First-principles data

Crystal; Space group; System; Method; (−1/−2) double acceptor level above the valence band [eV]; (−1/−2) double acceptor level below the conduction band [eV]
monoclinic ZrO2; P21/c; Cr incorporated on the Zr sublattice (CrZr), spin magnetic moments of 3 and 4 μB in charge states -1 and -2, respectively; DD-r2SCAN; 4.83; 1.18